{"compound": "the aqueous conversion of [Hg(C3H2O4)(OH)(H2O)]⁻ (T-shaped, singlet, ligand bound by 1 carboxyl O) to [Hg(C3H2O4)(OH)]⁻ (T-shaped, singlet, ligand bound by 2 carboxyl O)", "system": "balanced by liquid water; ligand, in any protonation state: malonate", "method": "PBE0-D3(BJ)/SMD//B3LYP-D4 with no outer waters", "remark": "not checked against measurements", "standard Gibbs free energy change at 25 °C [kJ mol⁻¹]": 3.0}
{"compound": "gallium(III) arsenide", "system": "Sn_Ga–v_Ga center, spin-polarized, total moment 1 μB at charge state -1 and 0 μB at charge state -2", "method": "HISS", "configuration coordinate displacement ΔQ for the -1/-2 transition [amu^½ Å]": 3.80, "max. atomic displacement, -1/-2 [Å]": 0.30}